Calculated properties

ordered W1.5Mo0.5Cr [No. 123], (101) facet, 11.6 Å thick layer by HSEsol => density of states within about 0.2 eV of the Fermi energy 0.556 states/eV per atom
Co2AgCu [No. 160], (11-20) facet, 7.8 Å thick layer by HSE06 => computed E_gap 0.00 eV
SbAsP6 [No. 146] by PBEsol (remark: doubtful) => ⟨ε_∞⟩ 28.96, orientationally averaged refractive index in the long-wavelength limit 5.381
K2CdSnS4 [No. 5], (100) facet, 14.2 Å thick layer by mBEEF => electron affinity (EA) 3.74 eV